DFT-LDA predicts that TlIF6 (R-3m) has a calculated min. direct gap of 3.506 eV.
GW (G₀W₀@r2SCAN) gives AuCl3 (P21/c) (-1% biaxial strain in the (001) plane) a calculated min. direct gap of 3.677 eV.
MS2 gives MgCd4S4Te (I-4m2) a calculated min. direct gap of 1.044 eV.
MN12-SX predicts that InAl3P2SbAs (Cm) (+2% biaxial strain in the (100) plane, other dimensions held) has a calculated min. direct gap of 1.180 eV.
PBE0@PBE gives CsLaSn2O6 (P4/mmm) (-1% uniaxial strain along [001]) a calculated min. direct gap of 3.747 eV.
HSEsol gives C6H8FNSe2 (P4_1) a calculated min. direct gap of 3.825 eV.
r2SCAN meta-GGA predicts that Pb4SnSTe4 (I4mm) has a calculated min. direct gap of 0.386 eV.
HSE06 hybrid DFT gives K2CdSnI6 (R3) (+1% biaxial strain in the (0001) plane) a calculated min. direct gap of 2.350 eV, a reciprocal of the direction-averaged inverse hole effective mass of 0.740 m₀, a strain energy of 0.660 meV atom⁻¹ and a mean in-plane stress (negative in compression) of 0.252 GPa.